Cs3Ga2Mo3Te7 (space group C2/m)
functional: r²SCAN+rVV10
volume: 35 Å³/atom

Li8Zr4AsN7 (space group P3m1)
functional: DFT-r2SCAN
volume: 11 Å³/atom

SrBeSi2S6 (space group I4/mcm)
functional: r²SCAN+rVV10
net moment: 0.0 μB/atom

hexagonal ZrRuAs, (10-11) surface
functional: DFT-r2SCAN
surface energy: 1.7 J/m2